Computed values

crystal  symmetry  system  theory  remark  result  expt.
NbN  Fm-3m  (100) surface  r2SCAN  -  surface energy 1.22 J/m²  -
Sr2Ag2ZrS5  C2/m  -  r2SCAN  -  volume 22.6 Å³ per atom  -
orthorhombic RbErZnSe3 (rubidium erbium zinc selenide)  Cmcm  -  r2SCAN  -  bulk modulus 28 GPa  -
rhombohedral BiNi2InO6 (bismuth nickel indium oxide)  R3  -  r²SCAN+U  -  volume 11.6 Å³ per atom  -
monoclinic Ca3Si2P4  P2_1/c  -  perturbation theory (r²SCAN)  -  electronic permittivity, as AMSET was given it 8.6  -
tetragonal ordered Mg0.25Cd0.5Zn0.25S  I-4  -  HSE06  -  computed band gap 2.94 eV  -
monoclinic SrAuO2 (strontium gold oxide)  C2/m  -  r2SCAN  -  shear modulus 35 GPa; Young's modulus 93 GPa  -
triclinic US2O9  P-1  -  r²SCAN+rVV10  -  lattice thermal conductivity in its best direction at 300 K by the Boltzmann equation in r2SCAN 1.69 W/(m K)  -
triclinic AgFe2Mo3O12 (silver iron molybdenum oxide)  P-1  gap: HSE06, wavelength: 589, thickness: 30  r²SCAN+U  -  computed Kane energy of the transition across the least direct gap 0.00 eV  -
BaLa2O2  P-3m1  (01-13) surface  r2SCAN  -  work function 2.31 eV  -
tetragonal CsNa2BN2  I4/mmm  gap: own, wavelength: 450, height: 90  MPB, on r²SCAN with the gap of HSE06  -  least pitch of two waveguides at 450 nm 826 nm  -
InAlO3  P63/mmc  -  r2SCAN  -  net moment 0.00 μB per atom  -
tetragonal W-Ni-Al compound WNi6Al(112)  P4/mmm  non-spin-polarized  r2SCAN  -  work function 5.06 eV  -
chalcopyrite cadmium tin arsenide  -  -  r²SCAN+rVV10  without scattering by electrons  lattice thermal conductivity along a at 300 K by the Boltzmann equation in r2SCAN 7.97 W/(m K); lattice thermal conductivity along b at 300 K by the Boltzmann equation in r2SCAN 7.97 W/(m K); lattice thermal conductivity along c at 300 K by the Boltzmann equation in r2SCAN 7.98 W/(m K); mean lattice thermal conductivity with one isotope of each element at 300 K by the Boltzmann equation in r2SCAN 8.07 W/(m K); lattice thermal conductivity in its best direction at 300 K by the Boltzmann equation in r2SCAN 7.98 W/(m K)  thermal conductivity 4 W/(m K) (298 K), thermal conductivity 4 W/(m K) (chalcopyrite, 300 K)
orthorhombic Zn2VN3 (zinc vanadium nitride)  Cmc2_1  -  r2SCAN  -  lattice thermal conductivity along a at 300 K by the Boltzmann equation in r2SCAN 27.15 W/(m K); lattice thermal conductivity along b at 300 K by the Boltzmann equation in r2SCAN 26.92 W/(m K); lattice thermal conductivity along c at 300 K by the Boltzmann equation in r2SCAN 28.62 W/(m K); free path beyond which half of the heat is carried at 300 K by the Boltzmann equation in r2SCAN 287.0 nm; mean lattice thermal conductivity with one isotope of each element at 300 K by the Boltzmann equation in r2SCAN 28.55 W/(m K); share of the heat-carrying phonons' scattering that is by four-phonon collisions at 300 K by the Boltzmann equation in r2SCAN 6.3 %  -
orthorhombic MgCd2Se2S(110)  Cmc2_1  -  r2SCAN  -  surface energy 0.40 J/m²  -